Calculated properties

Task: estimate the B2GP-PLYP-D3(BJ)//ωB97X-D3(BJ) result for the gas-phase dissociative electron attachment e⁻ + Ti(NMe2)2(OH)2 → Ti(NMe2)2(OH) + OH⁻ (remark: not checked against measurements).
Answer: thermochemical threshold energy at 0 K 3.20 eV

Task: estimate the HSE result for Si_2O≡Si dangling bond near the interface in Si(001)/SiO2/HfO2 (0.5 Å into the Si from interface 4, the lower (001) face of Si against SiO2, total charge 0, reaction: Si-H + H2S → Si-SH + H2) (remark: one path at one site in one model; not checked against measurements).
Answer: energy of the initial state relative to the neutral passivated site alone and H2S in the gas -0.25 eV and energy of the transition state relative to the neutral passivated site alone and H2S in the gas 1.42 eV

Q: What does r²SCAN on HSE06 geometries give for Al substituting for Si neighboring C substituting for Si in α-quartz silica (P3_221) (charge +1, spin 1, about C1 symmetry, nucleus: Al with 4 O at 1.68 to 1.81 Å, part of the defect, 3.56 Å from the atom with the most spin)?
A: The quadrupole coupling eQVzz/h of ²⁷Al is -11.3 MHz and the net spin on the atom (in its Voronoi cell) is -0.013 electrons.

Q: What does r²SCAN+rVV10 give for SiH2I2(ads) on clean W(110) (molecularly adsorbed at 0.88 per nm²) (remark: at best metastable, as a reacted form is lower in r2SCAN+rVV10)?
A: The shortest bond from adsorbate I to surface W is 2.98 Å, the shortest bond from adsorbate Si to surface W is 2.47 Å, the shortest bond from adsorbate H to surface W is 1.85 Å, the largest change in Si-H bond length on adsorption is 0.219 Å and the largest change in I-Si bond length on adsorption is 0.185 Å.

Task: estimate the PBEsol + Boltzmann transport with a constant mean free path result for B2 LaMg (Pm-3m) (r2SCAN structure) (remark: the same calculation in r2SCAN missed its lab check).
Answer: apparent carrier density from the size of the mean Hall coefficient at 295 K 7.27 ×10²² cm⁻³ and Hall mobility at 295 K per nm of mean free path 0.548 cm²/(V s)

Task: estimate the r²SCAN + transition-state theory with r²SCAN vibrations result for the Sc vacancy on Al/Sc-terminated L12 Al3Sc(100) (ideal cut, lowest-energy termination) (remark: this method missed its lab check on pure metals' adatoms; uses lower magnetic states in which it wasn't relaxed).
Answer: log10 of the defect's own diffusion coefficient in cm²/s at 300 °C -21.1, log10 of the surface mass-transport diffusivity δD in cm³/s at 100 °C (stoichiometric crystal) -47.6, log10 of the surface mass-transport diffusivity δD in cm³/s at 300 °C (stoichiometric crystal) -33.5 and log10 of the surface mass-transport diffusivity δD in cm³/s at 400 °C (stoichiometric crystal) -29.5

Task: estimate the optB86b-vdW on r²SCAN geometries result for Au migration by the vacancy mechanism in Mo2N (I41/amd) (on Mo's site, paired with a vacancy of Mo) (remark: not checked against measurements; the host's order may not be its lowest; the perfect host can distort, which makes this less sure; activation energies built on it missed their lab check).
Answer: migration barrier (in all three dimensions) 3.16 eV and top of the highest hop in which the guest moves (above the lowest guest-vacancy pair) 2.46 eV

Task: estimate the scalar-relativistic CCSD(T) result for an isolated pair of neutral Li and Ti atoms (lowest electronic state found, classical scattering by the repulsive part of the potential, by centre-of-mass energy) (remark: not checked against measurements).
Answer: momentum-transfer cross section (at 100 eV) 1.61 Å², momentum-transfer cross section (at 300 eV) 0.752 Å², momentum-transfer cross section (at 1000 eV) 0.294 Å² and momentum-transfer cross section (at 3000 eV) 0.103 Å²